DFT results

B3N2P (I-4m2), at 12 GPa by LDA => volume 7 Å³/atom